DFT results

AlGaN2 in P3m1 was studied in PBEsol+SOC, where its directionally averaged hole effective mass (harmonic mean) equals 0.692 mₑ. B3Al3N5P in P3m1 was studied in DFT-PBE, where its directionally averaged hole effective mass (harmonic mean) equals 0.379 mₑ. Within DFT-PBEsol, low kalsilite (KAlSiO4) is found to have a directionally averaged hole effective mass (harmonic mean) of 2.017 mₑ. Within DFT (LDA), GaAlP2 in P-4m2 (+1% biaxial strain in the (001) plane) is found to have a directionally averaged hole effective mass (harmonic mean) of 0.279 mₑ.